Computed values

Compound, Space group, System, Theory, Result, lab value
C3H6S3, Pmn21, -, r2SCAN+D4, density 1.68 g cm⁻³; energy above the convex hull of competing phases 106 meV atom⁻¹, -
orthorhombic OsSbP, #31, -, r²SCAN, enthalpy of formation -0.27 eV atom⁻¹, -
orthorhombic IrAsTe, #31, -, r2SCAN+D4, magnetic moment per atom 0.00 Bohr magnetons per atom, -
rhombohedral TiMnH7, #160, -, PBE, magnetic moment per atom 0.00 Bohr magnetons per atom, -
Sr5Al9, R-3m, -, r²SCAN, enthalpy of formation -0.30 eV atom⁻¹, -
orthorhombic TiFeH, #51, spin-restricted, r²SCAN, enthalpy of formation -0.18 eV atom⁻¹, -
cubic KMoO3, #221, -, r2SCAN+U, density 4.98 g cm⁻³; energy above the convex hull of competing phases 62 meV atom⁻¹; total density of states (TDOS) at E_F 0.18 per eV per atom, -
tetragonal arsenic (As), #139, -, PBE, density 5.96 g cm⁻³; energy above the convex hull of competing phases 193 meV atom⁻¹; cohesive energy (E_coh) 2.78 eV atom⁻¹; total density of states (TDOS) at E_F 0.50 per eV per atom, "As (R-3m): cohesive energy 2.96 eV per atom (0 K); As (grey, R-3m): density 5.727 g/cm³ (298 K)"
tetragonal GdRuSiH, #129, -, r²SCAN, magnetic moment per atom 1.78 Bohr magnetons per atom, -
rhombohedral GaSiSe, #166, -, GLLB-SC, calculated offset of the lowest direct bandgap above the fundamental bandgap with the GLLB-SC functional 0.00 eV, -
rhombohedral scandium iodide (ScI3), #148, -, r2SCAN+rVV10, enthalpy of formation -1.44 eV atom⁻¹, "formation enthalpy -531.7 kJ/mol, or -1.378 eV/atom (298 K)"
RbNa(NO3)2, C2, -, HSE06, calculated minimum direct energy gap 4.87 eV, -